Simulation summary

## hydroxylated α-cristobalite SiO₂(101) (single silanols, 4.9 OH/nm²), band of the C-O stretch of CO bonded to Ru (the lower in wavenumber of 2 such; one mode per cell) at the reacting site after the step Ru(chd)(CO)3 → Ru(chd)(CO)2* + CO (chd = 1,3-cyclohexadiene), 1.6 nm² cell
GGA-PBEsol results
remark: the product may have lower forms
average length of the stretching bonds: 1.175 angstrom